Relaxed structures from a DFT study of an O vacancy near the interface of amorphous Al2O3 on β-Ga2O3(-201)

They can include metastable forms and reference structures, such as a clean host or a free molecule. Learned potentials proposed many of the starting structures, and made any amorphous part.

A periodic cell (Al96Ga120O323), relaxed in HSE06:
539
Lattice="10.9108 10.5813 0 -10.2616 10.5813 0 0 0 25.3893" pbc="T T T"
Al 0.456 9.934 0.025
Al 0.776 20.508 0.025
Ga -4.621 8.679 0.122
Ga 5.959 8.687 0.105
Ga 3.666 6.657 0.22
Ga 3.989 17.241 0.212
Ga -0.394 12.829 0.349
Ga -0.719 2.25 0.351
Ga 1.681 4.231 0.444
Ga -2.435 10.724 0.428
Ga 8.15 10.724 0.416
Ga 1.999 14.82 0.421
O 3.367 4.853 0.822
O -5.148 6.941 0.776
O 5.44 6.943 0.765
O 3.687 15.437 0.808
O -2.984 9.073 1.028
O 7.593 9.078 1.022
O 0.979 2.663 1.077
O 0.393 5.511 1.072
O -5.83 9.95 1.111
O 4.753 9.957 1.1
O 1.303 13.253 1.068
O 0.709 16.096 1.059
O -2.199 6.13 1.171
O -0.673 11.046 1.172
O 9.911 11.043 1.169
O -6.387 12.485 1.247
O 4.199 12.492 1.236
O -4.064 14.595 1.165
O 6.525 14.595 1.157
O -1.879 16.715 1.163
O 2.606 7.691 1.294
O -0.103 8.492 1.319
O -8.748 10.422 1.321
O 1.84 10.428 1.316
O -3.616 12.012 1.269
O 6.97 12.015 1.258
O 2.929 18.269 1.292
O 0.218 19.07 1.313
O -1.773 3.382 1.421
O -1.456 13.964 1.407
Ga -4.14 5.887 2.014
Ga -3.817 16.471 2.01
Ga -5.929 14.343 2.087
Ga 4.653 14.345 2.076
Ga -1.901 8.026 2.188
Ga -7.38 9.274 2.167
Ga 3.21 9.28 2.163
Ga -8.194 12.18 2.234
Ga 2.391 12.187 2.226
Ga 1.355 17.77 2.248
Ga -1.582 18.61 2.178
Ga 1.034 7.191 2.253
Ga -5.202 11.374 2.423
Ga 5.386 11.376 2.411
Ga -1.214 4.946 2.483
Ga -2.998 13.482 2.483
Ga 7.588 13.481 2.477
Ga -0.888 15.528 2.47
Ga 0.253 10.11 2.627
Ga 0.575 20.69 2.625
O 4.929 5.317 3.115
O -3.478 7.365 3.145
O 7.108 7.366 3.14
O 5.25 15.895 3.111
O 2.752 3.215 3.156
O 3.076 13.797 3.15
O -0.697 6.717 3.265
O -6.953 10.967 3.304
O 3.634 10.971 3.296
O -4.763 13.107 3.339
O 5.823 13.107 3.332
O -0.374 17.296 3.259
O -2.927 4.637 3.362
O 2.07 6.031 3.433
O -6.303 8.185 3.421
O 4.284 8.188 3.417
O 1.48 8.836 3.414
O -1.338 9.457 3.446
O 9.245 9.454 3.442
O -2.597 15.217 3.36
O 2.392 16.611 3.429
O 1.801 19.413 3.413
O 0.613 1.08 3.479
O -4.136 10.255 3.512
O 6.449 10.257 3.507
O 0.939 11.665 3.475
O -0.069 3.929 3.573
O -1.941 12.348 3.602
O 8.643 12.348 3.601
O 0.254 14.51 3.565
Ga 3.78 6.499 3.957
Ga -4.605 8.536 4.016
Ga 5.982 8.538 4.012
Ga 4.102 17.076 3.956
Ga 1.654 4.359 4.071
Ga 1.976 14.939 4.067
Ga -0.585 2.266 4.151
Ga -2.474 10.686 4.159
Ga 8.111 10.685 4.156
Ga -0.259 12.849 4.151
Ga -0.826 6.88 5.139
Ga -0.501 17.459 5.133
Ga -3.022 4.766 5.212
Ga -7.063 11.099 5.163
Ga 3.524 11.1 5.156
Ga -4.878 13.226 5.2
Ga 5.708 13.226 5.192
Ga -2.695 15.346 5.21
Ga 1.386 8.954 5.255
Ga 1.709 19.533 5.254
O -1.317 5.205 5.725
O 0.856 7.277 5.739
O -7.515 9.428 5.749
O 3.074 9.43 5.746
O -5.362 11.538 5.717
O 5.225 11.538 5.712
O 7.403 13.661 5.748
O -0.991 15.785 5.724
O 1.18 17.856 5.738
O -3.182 13.661 5.751
O 1.502 4.484 5.936
O 3.676 6.601 5.864
O -4.717 8.705 5.899
O 5.871 8.703 5.896
O 1.826 15.064 5.933
O 3.999 17.181 5.864
O -0.708 2.388 5.999
O -4.167 5.957 5.958
O -1.968 8.053 5.959
O 0.216 10.164 5.995
O -2.57 10.838 6
O 8.017 10.835 5.997
O -8.191 12.29 5.978
O 2.396 12.291 5.974
O -0.384 12.97 6
O -6.027 14.416 5.956
O 4.559 14.417 5.952
O -3.841 16.536 5.959
O -1.642 18.63 5.958
O 0.541 20.742 5.995
Ga 4.859 5.382 6.949
Ga -6.483 8.351 6.944
Ga 4.106 8.351 6.942
Ga 5.182 15.963 6.947
Ga 0.508 1.134 6.992
Ga 2.685 3.251 6.98
Ga -0.292 4.143 6.989
Ga 1.906 6.233 6.957
Ga -3.528 7.491 6.962
Ga 7.06 7.488 6.962
Ga -1.349 9.591 6.992
Ga 9.238 9.587 6.991
Ga -4.327 10.484 6.979
Ga 6.261 10.484 6.975
Ga 0.834 11.717 6.991
Ga -2.152 12.611 7.019
Ga 8.436 12.61 7.016
Ga 3.01 13.833 6.976
Ga 0.032 14.724 6.99
Ga 2.229 16.813 6.958
O 2.528 7.786 7.946
O 2.852 18.365 7.949
O 0.923 2.906 7.999
O -1.855 3.579 8.005
O 3.11 5.027 7.99
O 0.35 5.667 7.995
O -5.306 7.129 7.979
O 5.282 7.128 7.978
O -3.125 9.234 7.995
O 7.464 9.232 7.992
O -5.871 9.897 7.974
O 4.717 9.897 7.969
O -0.943 11.365 8.01
O 9.645 11.364 8.007
O -3.715 12.032 8.003
O 6.872 12.032 7.997
O 1.247 13.486 7.997
O -1.53 14.159 8.009
O 3.434 15.608 7.99
O 0.675 16.245 7.998
O -2.495 6.427 8.218
O -0.308 8.526 8.223
O -8.712 10.645 8.225
O 1.875 10.647 8.222
O -6.533 12.772 8.218
O 4.055 12.773 8.212
O -4.363 14.901 8.219
O 6.224 14.904 8.215
O -2.169 17.004 8.22
O 0.017 19.103 8.225
Ga -3.004 4.766 8.803
Ga -0.802 6.853 8.791
Ga 1.389 8.963 8.773
Ga -7.017 11.088 8.769
Ga 3.572 11.089 8.764
Ga -4.853 13.229 8.798
Ga 5.734 13.231 8.79
Ga -2.681 15.345 8.81
Ga -0.478 17.43 8.797
Ga 1.713 19.542 8.777
Ga -5.404 7.255 9.847
Ga 5.186 7.252 9.849
Ga 0.804 3.044 9.86
Ga 2.995 5.152 9.86
Ga -3.228 9.366 9.859
Ga 7.363 9.362 9.858
Ga -1.056 11.495 9.868
Ga 9.535 11.494 9.866
Ga 1.126 13.626 9.859
Ga 3.316 15.734 9.862
O 0.322 1.359 10.407
O 2.505 3.47 10.406
O 4.685 5.585 10.43
O -3.714 7.688 10.42
O 6.876 7.683 10.418
O -1.538 9.811 10.414
O 9.054 9.809 10.408
O 0.642 11.941 10.407
O 2.827 14.051 10.402
O 5.009 16.169 10.43
O -0.354 4.24 10.633
O -6.568 8.436 10.628
O 4.022 8.44 10.619
O 1.271 9.089 10.632
O -4.387 10.57 10.625
O 6.204 10.57 10.616
O -7.125 11.215 10.631
O 3.462 11.218 10.624
O 8.379 12.695 10.636
O -0.032 14.814 10.644
O 1.596 19.669 10.637
O -3.098 4.897 10.669
O 1.848 6.339 10.671
O -0.903 6.992 10.657
O -2.21 12.69 10.653
O -4.954 13.351 10.663
O 5.634 13.355 10.654
O -2.779 15.469 10.677
O 2.166 16.917 10.675
O -0.58 17.566 10.663
Ga -5.936 9.982 11.63
Ga 4.658 9.983 11.625
Ga -8.895 10.864 11.635
Ga 1.691 10.863 11.625
Ga 6.818 12.113 11.644
Ga -1.907 3.662 11.655
Ga 0.271 5.769 11.68
Ga -2.684 6.635 11.708
Ga 2.476 7.875 11.663
Ga -0.488 8.738 11.663
Ga -3.772 12.11 11.657
Ga -6.715 12.996 11.669
Ga 3.869 12.995 11.665
Ga -1.586 14.242 11.668
Ga -4.551 15.116 11.716
Ga 6.035 15.115 11.709
Ga 0.591 16.347 11.691
Ga -2.364 17.216 11.719
Ga 2.789 18.455 11.67
Ga -0.165 19.321 11.667
O 0.126 10.295 12.618
O -8.266 12.4 12.633
O 2.314 12.398 12.63
O -1.73 18.772 12.645
O 0.45 20.881 12.62
O -4.254 6.077 12.694
O -2.053 8.183 12.654
O -7.702 9.612 12.678
O 2.884 9.616 12.663
O -5.519 11.76 12.727
O 5.069 11.764 12.713
O 7.27 13.898 12.734
O -6.124 14.547 12.668
O 4.458 14.549 12.658
O -3.936 16.656 12.695
O -0.858 2.592 12.833
O -1.453 5.43 12.771
O 0.698 7.543 12.782
O -4.9 8.915 12.842
O 5.694 8.916 12.836
O -2.738 11.03 12.849
O 7.859 11.041 12.833
O -3.327 13.886 12.758
O -1.14 15.994 12.778
O 1.013 18.124 12.792
O 1.308 4.687 12.851
O -0.547 13.167 12.853
O 1.629 15.263 12.859
O 3.486 6.857 12.957
O 3.795 17.431 12.957
Ga -1.038 11.483 13.348
Ga 9.553 11.496 13.347
Ga 0.835 3.01 13.39
Ga 2.974 5.165 13.445
Ga -3.215 9.352 13.413
Ga 7.377 9.366 13.409
Ga 1.152 13.586 13.391
Ga -5.417 7.271 13.464
Ga 5.186 7.277 13.494
Ga 3.296 15.736 13.459
Al 2.806 9.738 14.43
Al -7.784 9.727 14.451
Al -5.577 11.795 14.531
Al 5.01 11.808 14.519
Al 7.229 13.988 14.533
Al -1.424 5.508 14.593
Al 0.582 7.645 14.593
Al -3.365 13.967 14.557
Al -1.13 16.089 14.605
Al 0.882 18.233 14.61
O 4.456 10.17 14.926
O -6.128 10.159 14.956
O -3.949 12.338 15.021
O 6.637 12.369 14.982
O -2.017 3.892 15.072
O 0.212 5.982 15.116
O -8.945 10.841 15.143
O 1.631 10.826 15.142
O -1.715 14.458 15.115
O 0.511 16.56 15.118
O 0.769 2.919 15.216
O 2.178 8.244 15.157
O 7.279 9.539 15.244
O -1.171 11.545 15.187
O 9.435 11.592 15.182
O 1.069 13.487 15.219
O 6.006 15.13 15.218
O 2.483 18.823 15.179
O 2.895 5.05 15.253
O -2.55 6.683 15.323
O -5.235 7.376 15.306
O 5.366 7.404 15.329
O -3.32 9.487 15.255
O -4.551 15.12 15.284
O 3.203 15.632 15.265
O -2.243 17.312 15.255
O -0.582 8.749 15.393
O -6.693 12.906 15.392
O 3.861 12.901 15.358
O -0.268 19.37 15.394
Al -4.132 6.089 15.937
Al -8.38 12.3 16.01
Al 2.195 12.298 15.999
Al -3.783 16.694 16.019
Al -2.936 11.213 16.102
Al 7.639 11.294 16.11
Al -6.161 14.518 16.1
Al 4.391 14.494 16.104
Al -0.919 2.743 16.201
Al -5.02 9.042 16.168
Al 5.569 9.099 16.155
Al -0.059 10.344 16.157
Al 10.519 10.382 16.165
Al -0.602 13.297 16.216
Al 1.406 5.171 16.445
Al -2.103 8.283 16.434
Al 8.452 8.358 16.411
Al 1.676 15.741 16.451
Al 2.357 8.322 16.96
O 5.949 10.779 17.024
O 8.307 12.866 17.048
Al 2.638 18.894 16.994
O 0.128 1.397 17.12
O -4.611 10.678 17.086
O 0.427 11.941 17.115
O -2.28 12.744 17.101
O -0.036 4.177 17.188
O -1.861 10.142 17.23
O 8.725 10.249 17.233
O 0.21 14.739 17.184
O -3.835 8.043 17.333
O 6.753 8.233 17.349
O -6.643 9.028 17.26
O 3.952 9.083 17.251
O 2.777 4.213 17.433
O -3.639 5.244 17.397
O 1.534 6.789 17.352
O 1.052 9.458 17.449
O 2.978 14.78 17.427
O 1.774 17.374 17.352
O 1.36 20.069 17.444
O -7.643 11.612 17.55
O 2.922 11.636 17.544
O -1.257 7.182 17.713
O 5.414 14.114 17.671
O -5.011 14.184 17.742
O -1.025 17.796 17.677
Al -6.176 10.684 17.925
Al 4.418 10.752 17.9
Al 7.304 13.994 18.075
Al -2.341 16.59 18.127
Al -3.282 13.75 18.188
Al -9.18 11.023 18.286
Al 1.402 11.01 18.275
Al -2.355 5.931 18.363
Al 0.349 7.411 18.702
Al 4.124 14.699 18.728
Al 0.542 17.979 18.658
Al 3.897 4.137 18.759
Al -2.471 11.004 18.809
Al 8.12 11.135 18.818
O -1.973 14.896 18.783
Al -0.344 4.101 18.911
Al -0.169 14.743 18.89
O -2.093 4.244 18.961
Al -3.968 8.215 19.111
Al 6.604 8.32 19.116
O -3.65 12.36 19.238
O 6.949 12.511 19.158
O 0.37 16.337 19.549
O 0.129 5.739 19.564
O 2.103 7.909 19.637
O 2.442 18.502 19.616
O 4.185 5.577 19.704
O -3.105 6.763 19.726
O -5.662 8.315 19.714
O 4.901 8.365 19.719
O -3.035 9.554 19.714
O 7.537 9.663 19.719
O -5.925 10.994 19.679
O 4.686 11.041 19.654
O 4.489 16.139 19.669
O -2.856 17.385 19.657
O 0.474 2.868 19.858
O -0.279 8.575 19.928
O 1.464 10.779 19.947
O -1.15 11.23 19.894
O 9.463 11.278 19.895
O 0.67 13.506 19.86
O 0.029 19.171 19.898
O -9.103 10.756 19.953
O -6.768 13.511 19.99
O 3.761 13.526 19.994
Al 3.608 7.19 20.146
Al 3.92 17.747 20.119
Al -5.085 12.598 20.315
Al 5.531 12.653 20.27
Al 1.944 3.061 20.818
Al 1.225 9.123 20.84
Al -6.191 9.677 20.8
Al 4.4 9.737 20.793
Al 2.19 13.666 20.781
Al 1.551 19.674 20.819
Al -0.06 1.269 20.906
Al -1.533 9.571 20.882
Al 9.053 9.611 20.856
Al 0.215 11.861 20.897
O -4.465 14.267 20.977
O 6.11 14.294 20.968
Al 0.321 5.805 21.314
Al 5.336 15.873 21.343
Al 0.612 16.399 21.29
Al -2.299 17.073 21.32
Al 5.031 5.29 21.358
Al -2.607 6.471 21.403
O 1.667 4.647 21.671
O 1.959 15.249 21.65
O -1.352 5.216 21.84
O -6.507 6.854 21.804
O 4.087 6.863 21.826
O -7.687 9.413 21.772
O 2.901 9.44 21.761
O -1.065 15.797 21.795
O -1.94 8.003 21.93
O -0.001 10.236 21.919
O 1.838 12.429 21.933
O -1.634 18.598 21.882
O 0.329 20.811 21.911
O 1.573 1.821 21.957
O 0.899 7.3 22.013
O -4.886 12.03 22.004
O 5.721 12.051 21.966
O 1.203 17.894 21.987
O -4.191 6.228 22.078
O 6.407 6.24 22.058
O -5.06 9.3 22.09
O 5.525 9.327 22.081
O -1.094 2.197 22.245
O -0.819 12.778 22.237
O -2.458 10.51 22.335
O 8.138 10.524 22.335
Al 6.476 10.648 22.747
O 4.283 4.398 22.773
Al -5.114 7.63 22.829
Al 5.48 7.65 22.817
Al -4.117 10.622 22.762
Al -4.672 13.696 22.778
Al 5.913 13.709 22.76
O 4.593 14.984 22.764
Al -1.707 3.718 22.907
Al -1.404 14.315 22.896
Al 2.948 15.339 23.148
Al 2.642 4.754 23.174
Al -1.019 11.216 23.218
Al 9.586 11.213 23.215
O -3.408 3.682 23.487
O -3.094 14.267 23.501
Al -7.496 9.399 23.558
Al 3.095 9.411 23.553
Al -1.648 18.878 23.631
Al 1.727 1.713 23.681
Al 0.971 7.362 23.74
Al -1.968 8.287 23.675
Al 2.034 12.304 23.653
Al 1.285 17.946 23.718
O -3.678 7.961 23.989
O 6.909 7.975 23.971
O -7.222 11.101 24.109
O 3.357 11.121 24.086
O 2.356 13.99 24.13
O 2.046 3.404 24.152
O 2.195 6.129 24.22
O -0.728 7.035 24.25
O -6.333 8.145 24.189
O 4.264 8.17 24.187
O 2.498 16.707 24.202
O -0.416 17.622 24.22
O 1.521 8.946 24.262
O 1.839 19.519 24.262
O 0.23 1.016 24.358
O -0.854 4.141 24.417
O -1.176 9.718 24.407
O 9.409 9.716 24.398
O 0.546 11.607 24.352
O -5.005 12.984 24.423
O 5.579 12.993 24.405
O -0.539 14.74 24.395
O -4.407 10.483 24.512
O 6.177 10.499 24.498
O -2.016 12.241 24.686
O 8.577 12.246 24.682
Al 4.793 11.55 25.14
Al 7.128 13.445 25.145
Al -5.787 11.537 25.156
Al -3.456 13.446 25.158
Al -1.009 5.651 25.305
Al -0.693 16.246 25.288
